Simulation summary

compound; symmetry; system; functional; result
KBiSe₂; R-3m; temperature: 300, doping: 20; a constant relaxation time in r2SCAN with spin-orbit coupling; "constant-relaxation-time thermoelectric power for 10²⁰ electrons/cm³ at 300 K -63 μV K⁻¹; CRTA Seebeck coefficient α at a p-type carrier density of 10²⁰ cm⁻³ and 300 K 366 μV K⁻¹"
UFeB₂; Pnma; -; r²SCAN; volume 11.2 Å^3/atom
Ca₂GaSeBr₅; P3m1; -; r2SCAN+rVV10, averaged at 300 K; average effective mass of holes 3.69 mₑ
ScMo₃B₄; Amm2; -; r²SCAN; volume 10.7 Å^3/atom
RaBa₃N; Cmcm; -; r²SCAN; net spin moment 0.00 μB/atom
Cs₂MnVBr₆; Fm-3m; -; r2SCAN+U+rVV10; electron effective mass 0.69 mₑ
Na₂LiSn₃; I4₁/amd; -; r²SCAN; electrical resistivity at 300 K 47.9 μΩ-cm
lithium thiocyanate; Cmcm; -; r2SCAN+rVV10; "crystal density 1.61 g/cc; formation energy ΔEcp relative to the most competing phases 208 meV atom⁻¹; crystal binding energy relative to isolated atoms 4.67 eV atom⁻¹"